Calculated properties

* substitutional As (on Si sites) at the metastable coincidence interface of tetragonal MoSi2(110) and low-quartz SiO2(0001) terminated by O, substitutional solute on the Si sublattice at 0.8 Å from the interfacial plane, 1.59 nm² per solute, 9:7 supercell matching, rotation 19°, in-plane strain in SiO2 of 4.4% and 4%: r2SCAN meta-GGA (remark: not checked against measurements; an idealized interface, with no sites tried inside the SiO2; the partner has distorted; the clean interface may be only metastable; may not be fully relaxed; the host has moments that may be an artifact) segregation energy from a substitutional site in bulk MoSi2 (negative if bound) -0.80 eV
* Mn substituting for Si at the coincidence interface of tetragonal MoSi2(110) with Ti-terminated TiN(111), solute coverage 1 atom per 0.71 nm², 4:9 coincidence cell, 0.1° rotation, TiN strained 0.9% and 0.6%: GGA-PBEsol (remark: not checked against measurements; an idealized interface, with no sites tried inside the TiN) segregation energy from a substitutional site in bulk MoSi2 (negative if bound) (most stable site) -0.68 eV
* Si replacing Mo at the (114)[1-10] STGB in C11b MoSi2, antisite on the Mo sublattice, 1.3 Å from the boundary plane, areal density 1/0.81 nm⁻²: r2SCAN meta-GGA (remark: not checked against measurements; the antisite atom relaxes over 1 Å off that site) segregation energy from a substitutional site in bulk MoSi2 (negative if bound) -1.70 eV